Computed values

The reaction Hf(NMe2)4 → C8H23HfN4* + H* (by C-H scission; Hf(NMe2)4 = tetrakis(dimethylamido)hafnium) at a full inhibitor layer of methanesulfonic acid (bound by MeSO3H → CH3SO3* + ½ H2; 5.7 per nm²), less one molecule per cell, on clean Ru(0001) surface (1.57 nm² cell) was studied in r2SCAN+rVV10 (remark: the inhibitors move aside, over an unknown barrier), where its Bader partial charge on the reacting Ru atom in the transition-state structure equals 0.06 e, its Bader partial charge on the reacting C atom in the transition-state structure equals 0.59 e and its Bader partial charge on the reacting H atom in the transition-state structure equals -0.15 e.